Simulation summary

With ωB97M-V with measured sublimation enthalpies and rev-vdW-DF2's formation energy of the solid, we obtain for the reaction 3 MoCl5(g) + 6 SiH3CH3(g) → Mo3Si(s) + 5 SiCl3CH3(g) + 17/2 H2(g) + CH4(g) (remark: this method missed its lab check) a reaction enthalpy at 298 K of -18.33 eV. Calculations on a carbon–magnesium defect pair (C(O)–Mg(Zr)) in monoclinic ZrO2 (charge +2, at a 3-fold site of O, C1 symmetry, local vibrational mode: the 3rd highest of 3) with RPBE at r2SCAN's lattice (remark: its lab check passed, but had no case like this; may lie within the host's longitudinal optical band) yield a harmonic wavenumber of 798 cm-1. With ωB97X-D3(BJ), we obtain for gaseous Se(NMe2)2⁻ (doublet, anion of: bis(dimethylamido)selenium) (remark: the ion is at best metastable) a zero-point energy of 4.380 eV. With TASK, we obtain for V_O defect in the interface region of a-SiO2 on a-InGaZnO4 (3.1 Å deep in a-InGaZnO4, measured from interface 2) (remark: one site in one model; the glass itself may hold the carrier; a lower structure may be missing; the same calculation in HSE06 missed its lab check) a transition level above valence band of amorphous InGaZnO4 (+2/0) of 1.54 eV. With RPBE on r2SCAN+rVV10 geometries, we obtain for single Cd atom on freestanding 1H-phase WS2 monolayer with two S vacancies on opposite faces at nearest sites (remark: not checked against measurements) a barrier to pass through the sheet from where it lands of 6.10 eV. Calculations on a Zn atom (bonded to 4 O; 3.18 Å from the defect) at interstitial H (charge -1; as H on metal; nearest metals In at 1.8 Å, In at 1.9 Å, In at 2.6 Å, Zn at 3.2 Å and In at 3.6 Å) in InGaZnO4 (amorphous, quench rate = 270 K/ps) with r²SCAN (remark: such values missed their lab check; a learned potential made the glass; usually not the lowest form at this charge; the sign means little, as η is near 1) yield a quadrupole coupling C_Q of ⁶⁷Zn of 22.5 MHz and a field-gradient asymmetry η of 0.95. Calculations on one added water molecule (whole or as two hydroxyls) in amorphous In-Ga oxide (In:Ga = 3:1) (average over sites adjacent to voids) with DD-PBE0 (remark: a learned potential made the glass; not checked against measurements, and a related check on crystals missed) yield an energy as two hydroxyls less that as the whole molecule of -0.64 eV. Calculations on the electron-attachment-induced fragmentation of vapor-phase MoCl(CO)3 into Mo(CO)3⁻ and neutral Cl with B2GP-PLYP-D3(BJ)//ωB97X-D3(BJ) (remark: not checked against measurements) yield a thermochemical threshold energy at 0 K of 2.19 eV.